DFT results

formula	space group	case	theory	remark	result	experimental value
Co2InCrO5	P63/mmc	-	PBE+U	-	largest spin moment on one atom 3.070 μB	-
Rb2MnSe2	Ibam	+2.4% biaxial strain in the (100) plane	AM05	-	largest spin moment on one atom 4.413 μB	-
CuF2	-	ultrathin sheet	BLYP	-	largest spin moment on one atom 0.663 μB	-
MnPdF4	I4/mcm	-	r²SCAN	-	largest spin moment on one atom 4.630 μB	-
LiMnPO4	Fdd2	-	PBE+U	not the ground state	largest spin moment on one atom 4.542 μB	LiMnPO4 (olivine, Pnma): ordered moment 5.2 μB (for Mn, neutron diffraction)
Cu3CrMn2O6	C2/m	-	PBE+U	-	largest spin moment on one atom 4.000 μB	-
K2NiZnF6	P4/mmm	-	PBE+U	-	largest spin moment on one atom 1.830 μB	-
Ba2ZrMoO6	Fm-3m	-	LDA	doubtful	largest spin moment on one atom 0.001 μB	-
HfCr2P12	C2/c	-	GGA-PBE	-	largest spin moment on one atom 1.130 μB	-
NdLaS6	-	sheet	HSE	-	largest spin moment on one atom 2.972 μB	-
Rb4CrPtF12	R-3m	on the lattice of K4CrPtF12	r²SCAN	-	largest spin moment on one atom 1.627 μB	-
Y2Ag3CrF12	P3	-	PBE+U	-	largest spin moment on one atom 2.970 μB	-
Ca2MnF6	Cmce	-	PBE+U	-	largest spin moment on one atom 4.650 μB	-
NiHgF3	Pm-3m	spins alternating (111) planes	GGA-PBEsol	-	largest spin moment on one atom 1.502 μB; energy relative to the ferromagnetic start -243.8 meV per Ni atom	-
Sr6Y2V4O15	C2	-	r²SCAN	-	largest spin moment on one atom 1.790 μB	-
MnZnS2	Cm	+1.5% biaxial strain in the (001) plane, other dimensions held	GGA-PBE	-	largest spin moment on one atom 4.196 μB	-